| Formula | System | Functional | Remark | Energy of the transition state less that on the clean surface, both relative to the gas [eV] |
|---|---|---|---|---|
| reaction CH3CH(CH3)OH* → CH3C(CH3)OH* + H* on Ru(0001) precovered with 1.3 hfac per nm² | 1.59 nm² cell, hfac: hexafluoroacetylacetonate | r2SCAN+rVV10//rev-vdW-DF2 | the same calculation in rev-vdW-DF2 missed its lab check on clean surfaces' barriers; the clean surface's cell may differ in width | -0.38 |